Formula	System	Functional	Remark	Result
N2/β-Si3N4(0001) adsorption system, bare surface	undissociated, 0.67 molecules/nm²	HSE06-D3//r²SCAN+rVV10	not checked against measurements; the surface is metastable, as it has a lower form	adsorption energy (negative if bound) -0.59 eV
SiF2 adsorbed on Pt(111)	-	RPBE//rev-vdW-DF2	the same calculation in rev-vdW-DF2 missed its lab check	adsorption energy (negative if bound) -2.76 eV; formation energy (against HF(g), SiH4(g) and H2(g)) -3.65 eV